cubic indium(III) oxide, nearest-neighbor Fᵢ–Fᵢ pair, charge -1, spin 1/2, about C1 symmetry, nucleus: In with 6 O at 2.11 to 2.24 Å, 4.64 Å from the atom with the most spin
functional: PBEsol on HSE06 geometries
remark: the sign means little, as η is near 1
indium-115 quadrupole coupling constant eQV_zz/h: -97.7 MHz

IGZO (InGaZnO₄) (P2/m), nearest-neighbor Fᵢ–Fᵢ pair, Ga and Zn ordered in rows, charge -1, spin 1/2, about Cs symmetry, nucleus: In with 6 O at 2.15 to 2.24 Å, 4.58 Å from the atom with the most spin, mean of 2 alike
functional: DD-PBE0 on HSE06 geometries
remark: this charge is never the stable one
indium-115 quadrupole coupling constant eQV_zz/h: 167 MHz
spin-up minus spin-down electron count in the atom's Voronoi cell: 0.001 electrons

4H-silicon carbide, In_Si defect, 4H polytype, charge 0, spin 1/2, on the hexagonal site of Si, about C1 symmetry, nucleus: In with 4 C at 2.10 to 2.18 Å, part of the defect, 2.18 Å from the atom with the most spin
functional: r²SCAN on HSE06 geometries
indium-115 quadrupole coupling constant eQV_zz/h: 275 MHz
spin-up minus spin-down electron count in the atom's Voronoi cell: 0.038 electrons

baddeleyite-type hafnia, In_Hf defect, charge +1, spin 1, about C1 symmetry, nucleus: In with 7 O at 2.08 to 2.50 Å, part of the defect, 2.21 Å from the atom with the most spin
functional: HSE
remark: a lower, rearranged state exists; the sign means little, as η is near 1
indium-115 quadrupole coupling constant eQV_zz/h: 125 MHz
EFG asymmetry parameter η: 0.94